Simulation summary

LDA on r2SCAN+rVV10 geometries predicts that a substrate-free ZrO2 film 6 cation layers thick, cut parallel to the (001) plane of the tetragonal P42/nmc crystal (1 oxygen per 26 Å² of each face exchanged for 2 chlorine apiece, indices for lattice parameters 3.6, 3.6 and 5.2 Å) (remark: not checked against measurements; it may have no barrier to the lower form; only metastable) has a surface energy (mean of both faces, relative to the crystal and free HCl and H2O at 0 K) of 1.08 J/m², an energy relative to the bulk monoclinic (P21/c) phase and free HCl and H2O at 0 K of 346.5 meV per cation, an energy change from the bare film (per O replaced by 2 Cl, taking up HCl and giving off H2O, negative if favorable) of -0.934 eV and a magnitude of the difference between its faces' vacuum levels of 0.00 eV.
r2SCAN+rVV10 gives a free-standing (100) film of 6 cation layers cut from polar orthorhombic (Pca21) Hf0.5Zr0.5O2 (polar axis c, Hf and Zr in alternate planes, with 1 HF taken up on each face per 26 Å² cell) (remark: not checked against measurements) a surface energy (mean of both faces, relative to the crystal and free HF at 0 K) of 0.26 J/m², an energy relative to the bulk monoclinic (P21/c) phase and free HF at 0 K of 108.1 meV per cation, an energy of the crystal that it was cut from relative to the bulk monoclinic (P21/c) phase of 38.7 meV per cation and an energy change from the bare film (per HF taken up, negative if favorable) of -2.566 eV.
r2SCAN on r2SCAN+rVV10 geometries gives a freestanding (111)-oriented nonpolar Pbcn HfO2 thin film with a thickness of 5 cation layers (2 oxygen per 48 Å² of each face exchanged for 2 fluorine apiece, indices for lattice parameters 4.9, 5.7 and 5.2 Å) (remark: not checked against measurements) a surface energy (mean of both faces, relative to the crystal and free HF and H2O at 0 K) of -0.23 J/m², an energy relative to the bulk monoclinic (P21/c) phase and free HF and H2O at 0 K of 22.1 meV per cation, an energy of the crystal that it was cut from relative to the bulk monoclinic (P21/c) phase of 92.7 meV per cation, an energy change from the bare film (per O replaced by 2 F, taking up HF and giving off H2O, negative if favorable) of -2.587 eV and a magnitude of the difference between its faces' vacuum levels of 0.00 eV.